Calculated properties

crystal  system  method  remark  ¹⁷⁷Hf isotropic hyperfine parameter a_iso [MHz]  ¹⁷⁷Hf dipolar HFC A_dip (A∥ = A_iso + 2A_dip) [MHz]
ferroelectric orthorhombic hafnia  O interstitial adjacent to an O interstitial, charge -1, spin 1/2, about C1 symmetry, nucleus: Hf with 9 O at 2.03 to 2.85 Å, 2.08 Å from the atom with the most spin  PBEsol on HSE06 geometries  this charge is never the stable one; the electron may be partly the host's own; the isotropic part lacks core polarization  -19.9  0.87